DFT results

Crystal, Symmetry, Functional, Incompressibility [GPa]
PbIn2HgBr4, C2/m, DFT (PBEsol), 20